We ran PET-MAD-S 1.6 (machine-learned potential) on the (11-20) face of V3Mo2 [#166] (8.5 Å slab) and found that its surface energy is 2.96 J/m².

When the (010) face of Sc2InN3 [#59] (4.5 Å slab) is calculated with WC (remark: doubtful: it includes the strain energy of another functional's geometry), the surface energy is 1.19 J/m².

When the (100) surface of Fe3Pt [I4/mmm] (9.1 Å film) is calculated with HSE06 hybrid DFT (remark: doubtful: it includes the strain energy of another functional's geometry), the surface energy is 1.85 J/m².

We ran r2SCAN+D3(BJ)-ATM on the (001) face of Ca2Pd6Ga [#12] (11.7 Å slab) and found that its surface energy is 1.21 J/m².

When the (110) face of Nb4Ru5Zn [#123] (6.7 Å slab) is calculated with vdW-DF2 (remark: doubtful: it includes the strain energy of another functional's geometry), the surface energy is 1.51 J/m².

We ran rev-vdW-DF2 on the (100) face of CaAg3In [#107] (6.2 Å slab) (remark: doubtful: it includes the strain energy of another functional's geometry) and found that its surface energy is 0.89 J/m².

When the (10-11) surface of HfTi6Sn4 [R-3m] (14.3 Å film) is calculated with PET-OMat-S (machine-learned potential), the surface energy is 1.51 J/m².

When the (100) face of Mn3Co4Ga [#139] (9.9 Å slab) is calculated with r2SCAN+rVV10 (remark: doubtful: it includes the strain energy of another functional's geometry), the surface energy is 2.55 J/m².

When the (010) surface of Cs2Cd2SPo2 [C2/m] (11.8 Å film) is calculated with HISS (remark: doubtful: it includes the strain energy of another functional's geometry), the surface energy is 0.28 J/m².

When the (010) face of RhBi2 [#14] (3.4 Å slab) is calculated with r2SCAN meta-GGA, the surface energy is 0.78 J/m².

When the (010) surface of Ni3CuSn3 [Cm] (8.1 Å film) is calculated with DFT (PBEsol), the surface energy is 1.23 J/m².

When the (100) face of CsClF2 [#12] (12.5 Å slab) is calculated with TPSS (remark: doubtful: it includes the strain energy of another functional's geometry), the surface energy is 0.06 J/m².

When the (100) face of KLiS [#129] (12.8 Å slab) is calculated with HSE06 hybrid DFT, the surface energy is 0.43 J/m².

When the (010) surface of CdHgSe2 [Cm] (6.5 Å film) is calculated with DFT (PBEsol), the surface energy is 0.29 J/m².

We ran HSE12s on the (100) face of Ba6CaMg [#139] (12.7 Å slab) (remark: doubtful: it includes the strain energy of another functional's geometry) and found that its surface energy is 0.31 J/m².

We ran DFT (PBEsol) on the (001) face of Cu4MnSe4 [#121] (16.7 Å slab) and found that its surface energy is 0.69 J/m².

We ran r2SCAN meta-GGA on the (100) surface of Sr5S4Se [C2/m] (6.1 Å film) and found that its surface energy is 1.25 J/m².

We ran PET-OMat-S (machine-learned potential) on the (100) face of YOs2Si2 [#139] (4.1 Å slab) and found that its surface energy is 2.22 J/m².

We ran HSE06 hybrid DFT on the (10-11) face of MgZr2 [#12] (13.7 Å slab) (remark: doubtful: it includes the strain energy of another functional's geometry) and found that its surface energy is 1.53 J/m².

We ran HSE06 hybrid DFT on the (311) face of L12 Pt3Al (7.0 Å slab) (remark: doubtful: it includes the strain energy of another functional's geometry) and found that its surface energy is 2.03 J/m².

When the (100) face of Mg3ZnIn [#12] (10.0 Å slab) is calculated with PET-OMat-S (machine-learned potential), the surface energy is 0.52 J/m².

When the (111) face of L12 TaRh3 (13.3 Å slab) is calculated with vdW-DF3-opt1 (remark: doubtful: it includes the strain energy of another functional's geometry), the surface energy is 2.80 J/m².

We ran r2SCAN+SOC on the (001) face of LaPt2Zn4 [#136] (10.5 Å slab) (remark: doubtful: it includes the strain energy of another functional's geometry) and found that its surface energy is 1.34 J/m².

We ran DFT-LDA on the (001) face of TiNi2Cu [#59] (4.4 Å slab) (remark: doubtful: it includes the strain energy of another functional's geometry) and found that its surface energy is 2.42 J/m².

When the (110) face of Y2RuNi [#123] (7.1 Å slab) is calculated with SevenNet-0 (machine-learned potential), the surface energy is 1.12 J/m².

When the (100) face of TiMo2Al2 [#127] (10.1 Å slab) is calculated with DFT (PBEsol), the surface energy is 2.80 J/m².

When the (100) face of Ti2Co2Pd [#127] (10.1 Å slab) is calculated with BEEF-vdW (remark: doubtful: it includes the strain energy of another functional's geometry), the surface energy is 2.10 J/m².

We ran r2SCAN meta-GGA on the (101) face of Zr4ZnSb [#124] (6.5 Å slab) and found that its surface energy is 1.55 J/m².

When the (100) face of Ca4Pd2N [#139] (4.7 Å slab) is calculated with PET-OMat-S (machine-learned potential), the surface energy is 0.51 J/m².

When the (010) surface of BaBi2O6 [Fddd] (6.1 Å film) is calculated with MACE-MPA-0 (machine-learned potential), the surface energy is 0.65 J/m².

We ran PET-OMat-S (machine-learned potential) on the (11-20) face of FeCoNi3 [#160] (7.4 Å slab) and found that its surface energy is 2.41 J/m².

We ran HSE06 hybrid DFT on the (110) face of HfIr5Al4 [#123] (4.2 Å slab) (remark: doubtful: it includes the strain energy of another functional's geometry) and found that its surface energy is 2.52 J/m².